Computed values

formula, space group, case, functional, remark, result
non-crystalline InGaZnO4 formed by cooling at 3 kelvin per picosecond, -, "O atom (bonded to 2 In and 2 Zn; 2.64 Å from the defect) at an O vacancy holding one H (charge -1; as H on metal; the missing O was bonded to 3 In; nearest metals In at 1.6 Å, In at 2.1 Å, In at 2.2 Å, Ga at 2.9 Å and Ga at 3.5 Å)", r2SCAN, "not checked against measurements; a learned potential made the glass; metals trap two of the electrons, and in HSE06 such forms are almost never as stable as charge +1; without the cell's charged background, about 0.2 eV higher per unit of positive charge; with the core hole its sign may differ", "O 1s binding energy shift without final-state effects, relative to the O average in the defect-free film 0.28 eV; ΔE_B(O 1s, initial state) with respect to the same site in the defect-free cell -0.09 eV"
a bilayer of α-In2Se3-type Ga2S3 (fourfold side down) sliding from AbBcA BcCaB to AbBcA CaAbC stacking, -, "sites lettered from the bottom, anions in capitals", LDA, not checked against measurements; a change to the β form may be easier than sliding, sliding barrier (out of AbBcA BcCaB stacking) 16.66 meV per unit cell; sliding barrier per area (out of AbBcA BcCaB stacking) 1.523 meV/Å²; sliding barrier (out of AbBcA CaAbC stacking) 12.76 meV per unit cell
interstitial O at the asymmetric 48.9° grain boundary (1 -4 0)/(-10 -2 7) (Σ51) in bcc Mo, -, "site ranked 89 of 121 from the most stable by a learned potential, 0.81 solute atoms per nm²", RPBE, not checked against measurements, segregation energy relative to the most stable bulk Mo site (negative = bound) -0.91 eV
substitutional F at the O site in an amorphous SiO2 stack between TiN(001) electrodes with 1.7 extra O/nm², -, "in the a-SiO2 dielectric, 9.0 Å from the terminating plane of the electrode at interface 1, first shell of 2 Si, density per area 8.6×10¹³ cm⁻²", LAK, one site in one model; the defect moves or rebonds away from this site, stable charge state for E_F at the electrode Fermi level 0.00 e; defect-to-electrode electron transfer (Bader charge analysis) 0.01; atoms-in-molecules (AIM) net charge on the fluorine atom -0.88 e
single gas-phase pair of neutral Ti and I atoms, -, best candidate found for the electronic ground state, scalar-relativistic r²SCAN, -, highest occupied orbital eigenvalue ε_H at 1.2 Å -4.11 eV; highest occupied orbital eigenvalue ε_H at 1.3 Å -3.82 eV; highest occupied orbital eigenvalue ε_H at 1.4 Å -3.85 eV; highest occupied orbital eigenvalue ε_H at 1.5 Å -3.28 eV; highest occupied orbital eigenvalue ε_H at 1.6 Å -3.48 eV; highest occupied orbital eigenvalue ε_H at 1.8 Å -3.51 eV
clean Ir(111), -, "reaction Ni(CO)4 → Ni(CO)3* + CO* (dissociative adsorption), cell cross-section 1.02 nm² parallel to the surface", r²SCAN+rVV10, -, q_Bader of the reacting Ni atom at the TS 0.51 e; q_Bader of the reacting C atom at the TS 0.99 e
single gas-phase pair of neutral Ga and Re atoms, -, "lowest state found, V(r)/(Z_1Z_2e²/4πε_0r)", scalar-relativistic r²SCAN, "not checked against measurements; lacks spin-orbit coupling, which matters here", screening function at r = 1.6 Å 0.000490; screening function at r = 1.8 Å 0.000138; screening function at r = 2 Å -2.99e-05; screening function at r = 2.2 Å -9.52e-05
amorphous porous organosilicate (SiCOH) with a 2:3 molar ratio of methyl groups to silicon (Si27C18O45H54 structural model), -, one triplet O2 molecule, r²SCAN+rVV10, not checked against measurements; the glass is a bond-switching model; the search can miss sites where the gas takes an electron or reacts, "incorporation energy at the lowest-energy site (relative to the isolated gas species, negative if bound, median of 5 supercells) -0.22 eV; E_sol + ΔZPE (lowest-energy site, free-gas reference, negative if bound, median of 5 cells) -0.20 eV"
"bare Si(100), with buckled dimers (p(2×2))", -, "F atom (bonded to Si of the surface; one of 2 alike) of reacted XeF2 (split into Xe (with no bond to the surface) and 2 × F (on Si)), coverage 0.85 per nm²", r²SCAN+rVV10, other products may be lower, r(F_ads–Si_surf) 1.61 Å; z − z(top heavy atom of the adsorbate-free surface) 1.2 Å
IrCl(CO)3_ads + H_ads → Ir(CO)3_ads + HCl_ads over IrSi(011) with Si termination (cell axes b < a < c), -, -, harmonic transition-state theory on r²SCAN+rVV10//rev-vdW-DF2, "the same calculation in rev-vdW-DF2 missed its lab check on barriers; the barrier may be too low, as DFT didn't follow the whole path; a much lower path may exist", "log10 of the forward rate coefficient in s⁻¹ per surface site at 200 °C, for unit coverages of the reactants -2.2; log10 of the forward rate coefficient in s⁻¹ per surface site at 300 °C, for unit coverages of the reactants 0.5; log10 of the forward rate coefficient in s⁻¹ per surface site at 400 °C, for unit coverages of the reactants 2.5; log10 of the backward rate constant in site⁻¹ s⁻¹ at 300 °C and unit coverages 5.9"
H2F3⁻-mediated Si–N bond breaking in the SiF3-N(SiH3)2 cluster model of silicon nitride in water, -, "3 extra explicit H2O, [etchant] = 1 M, associative pathway", ωB97M-V/C-PCM//B3LYP-D4, this method missed its lab check; ωB97M-V's Si-N barriers are far below those from measured etch rates, "free energy of activation ΔG_act (25 °C, max. rise from reactants or any prior minimum) 33.9 kJ mol⁻¹; log10 k (Eyring, per bond, k in s⁻¹, 25 °C, 1 M etchant) 6.9"
"H-covered Si0.75Ge0.25(001)-2×1, strained to the lattice of Si (−1.0%)", -, "reaction Si3H8(g) + H* → SiH3* + Si2H6(g) (exchange with a surface group; the molecule's Si atom gives one of its own H atoms to the leaving group, and takes the surface's) at a surface Si atom, 2.36 nm² cell", rev-vdW-DF2//r²SCAN+rVV10, not checked against measurements; one random arrangement of the alloy, E_ads before reaction (negative = bound) -0.44 eV; reaction energy with both reactants and products at infinite separation -0.26 eV; energy change from separated reactants to products still adsorbed on the surface -0.51 eV; energy cost of desorbing the gaseous product from the surface 0.25 eV
Rh, Fm-3m, "free-standing 0.66 nm thick (111) film, 3 atomic layers, 300 K, current along [10-1]", PBEsol + non-self-consistent spin-orbit coupling on rescaled r²SCAN geometries, not checked against measurements, width-normalised ballistic conductance for a chemical potential shift of -0.2 eV 18.9 G₀/nm; width-normalised ballistic conductance for a chemical potential shift of -0.1 eV 18.7 G₀/nm; width-normalised ballistic conductance for a chemical potential shift of +0.1 eV 16.9 G₀/nm; width-normalised ballistic conductance for a chemical potential shift of +0.2 eV 16.8 G₀/nm
polycrystalline fluorite CoSi2 interconnect line with a 0.5 nm nonconducting liner, -, "trench aspect ratio (depth:width) of 2, 295 K, walls fully diffuse, grain size = linewidth", PBEsol + a Boltzmann-Landauer line model, "not checked against measurements; some of the line model's inputs missed their lab checks; the grain boundaries' resistance may not be converged; a grain boundary is taken without spin, though a magnetic state lies lower; the grain boundaries' resistance may depend on the cell", per-length wire resistance in a 8 nm wide trench 4600 Ω/μm; per-length wire resistance in a 10 nm wide trench 2330 Ω/μm; per-length wire resistance in a 15 nm wide trench 711 Ω/μm; per-length wire resistance in a 20 nm wide trench 319 Ω/μm; per-length wire resistance in a 50 nm wide trench 30.1 Ω/μm
non-crystalline In-Zn oxide of metal composition In:Zn = 5:1, -, "O atom (bonded to 4 In at 2.19 to 2.25 Å), quenched sample no. 2, free of defects", r2SCAN, "such values missed their lab check; a learned potential made the glass; the sign means little, as η is near 1", C_Q(¹⁷O) -1.40 MHz; asymmetry parameter of the nuclear quadrupole interaction 0.97
"native oxide of molybdenum, modeled as amorphous MoO3 with 4.1 OH per nm²", -, "H2O adsorbed on a full inhibitor layer of (dimethylamino)trimethylsilane (bound by SiMe3(NMe2) + H* → SiC3H9* + C2H7N; 2.7 per nm²), cell footprint 1.46 nm²", transition-state theory on ωB97M-V//r²SCAN+rVV10, r2SCAN+rVV10 missed its lab check on layers' densities and losses; one patch of a glass that a learned potential made, "E_a(molecular desorption, 250 °C) in the Arrhenius rate law 0.29 eV; log10 k_des (k_des in s⁻¹) for desorption of the intact molecule at 150 °C 12.2; log10 k_des (k_des in s⁻¹) for desorption of the intact molecule at 250 °C 12.9"
gas-phase dissociative ionization e⁻ + NtBu → (CH3)2CN + CH3⁺ + 2 e⁻, -, parent molecule: tert-butylnitrene, ωB97M-V//ωB97X-D3(BJ), not checked against measurements, thermochemical threshold at 0 K 10.49 eV
gas-phase ion-pair formation e⁻ + Si(nPr)Cl2 → SiCl2⁻ + nPr⁺ (rearranged) + e⁻, -, -, r²SCAN-D4//ωB97X-D3(BJ), not checked against measurements, thermochemical threshold at 0 K 7.89 eV
"Y/F co-substituted tetragonal HfO2 of space group P42/nmc, with Y on 12.5% of cation sites and F on 6.25% of anion sites", -, "σ = 0, single SQS configuration, Hf28Y4O60F4", PBEsol, "the same calculation in r2SCAN+rVV10 missed its lab check; the tetragonal cell is distorted, and is tetragonal only on average; linear only in small fields", "mean static dielectric constant at fixed strain 34.8; lowest principal clamped static permittivity ε^S 21.4; ε_2^S (static, ε_1^S ≤ ε_2^S ≤ ε_3^S, principal values) 35.2; greatest principal value of the static relative permittivity tensor at zero strain change 47.7"
HfZrO4, Pc, "vacancy of Zr, polar orthorhombic phase, Hf and Zr in alternate (001) planes, charge -3, spin 1/2, about C1 symmetry, nucleus: Zr with 7 O at 2.03 to 2.28 Å, 3.2 Å from the atom with the most spin", PBEsol on HSE06 geometries, this charge is never the stable one; the isotropic part is numerically unsure by about 3 MHz; the isotropic part lacks core polarization, isotropic component of the ⁹¹Zr hyperfine tensor 2.16 MHz
single gas-phase pair of neutral Cu and Pd atoms, -, "lowest-energy state found, zero impact parameter, as a function of c.m. collision energy", scalar-relativistic LDA, not checked against measurements, internuclear separation at closest approach for E = 1 eV 1.734 Å; internuclear separation at closest approach for E = 3 eV 1.656 Å; internuclear separation at closest approach for E = 10 eV 1.500 Å; internuclear separation at closest approach for E = 30 eV 1.304 Å; internuclear separation at closest approach for E = 100 eV 1.057 Å; internuclear separation at closest approach for E = 300 eV 0.828 Å
cubic GaP, -, "H interstitial, charge 0, spin 1/2, about C3v symmetry, nucleus: P with 4 Ga at 2.36 Å, 5.96 Å from the atom with the most spin, mean of 3 alike", r²SCAN on HSE06 geometries, this charge is never the stable one, Voronoi spin population of the atom 0.013 electrons
amorphous Ta2O5 with 4.7 OH per nm², -, "reaction O-H* + MoO2Cl2 → O-MoO2Cl* + HCl at a full inhibitor layer of (dimethylamino)trimethylsilane (bound by SiMe3(NMe2) + H* → SiC3H9* + C2H7N; 3.9 per nm²), less one molecule per cell,, 1.27 nm² cell", r²SCAN+rVV10, one patch of a glass that a learned potential made; the slab has a lower form, reacting H···Cl separation at the transition state 1.45 Å; reacting Mo···O separation at the transition state 1.92 Å; reacting O···H separation at the transition state 1.34 Å; reacting Mo···Cl separation at the transition state 2.93 Å
α-Al2O3, R-3c, "interstitial Be, in the lowest form on its migration path", PBEsol, not checked against measurements, "relaxation volume (charge state +2, electron reservoir at the VBM) 4.8 Å3; relaxation volume of the defect with charge +2, electron chemical potential at the CBM 21.2 Å3"